harmonic transition-state theory on rev-vdW-DF2 predicts that the loss of one H atom from adsorbed CCHCHC(CH)CHC to the Ru(0001) surface, leaving CCHCHC(C)CHC* and H* (remark: this method missed its lab check on barriers) has a log10 of the forward rate constant in s⁻¹ at 200 °C of 10.6, a log10 of the forward rate constant in s⁻¹ at 300 °C of 11.2, a log10 of the forward rate constant in s⁻¹ at 400 °C of 11.6 and a log10(k_rev/s⁻¹) at 300 °C, per site at unit coverages of 8.4.

harmonic transition-state theory on rev-vdW-DF2 gives the surface step Mo(CH2CHCH2)* + O* → Mo* + CH2CH(CH2)O* on the Mo(321) surface (remark: this method missed its lab check on barriers; the saddle is only one stage's, and another may be higher; DFT didn't follow the whole path) a log10 of the forward rate constant in s⁻¹ at 200 °C, per site at unit coverages of -15.0, a log10 of the forward rate constant in s⁻¹ at 300 °C, per site at unit coverages of -10.0, a log10 of the forward rate constant in s⁻¹ at 400 °C, per site at unit coverages of -6.5 and a log10(k_rev/s⁻¹) at 300 °C, per site at unit coverages of 4.7.